DFT results

Task: estimate the harmonic transition-state theory on RPBE//rev-vdW-DF2 result for the reaction SiBr4* → SiBr3* + Br* on Si-terminated Mo5Si3(110).
Answer: log10 of the reverse rate constant in s⁻¹ at 300 °C, per site at unit coverages 1.9 and log10 of the reaction probability per incident gas molecule at 300 °C -10.7